DFT results

When a substitutional Hg impurity at the Al site (HgAl) (site 5 of 5) in Ni$_{2}$Al$_{9}$ in P2$_{1}$/c (1 out of 36) is calculated with r²SCAN, the electronic density of states near the Fermi level (within about 0.4 eV) is 0.305 states/eV per atom.
We ran r²SCAN on a substitutional W impurity at the Cu site (WCu) (4-fold site) in paramelaconite (Cu$_{4}$O$_{3}$) (1 out of 16) and found that its electronic density of states near the Fermi level (within about 0.4 eV) is 0.266 states/eV per atom, its spin polarisation of the electronic states near the Fermi level is -51.43 %, its M$_{tot}$ per cell is 3.342 Bohr magnetons and its maximum local spin moment is 0.580 Bohr magnetons.
When a substitutional Ag impurity at the Ru site (AgRu) in Ta$_{2}$RuCo$_{5}$ in Cmmm (1 out of 4) is calculated with HSE06, the electronic density of states near the Fermi level (within about 0.4 eV) is 0.363 states/eV per atom.
When a substitutional Cu impurity at the Ga site (CuGa) in Ba$_{3}$Ga$_{2}$Al$_{3}$ in P6$_{3}$/mmc (1 out of 8) is calculated with HISS, the electronic density of states near the Fermi level (within about 0.4 eV) is 0.327 states/eV per atom.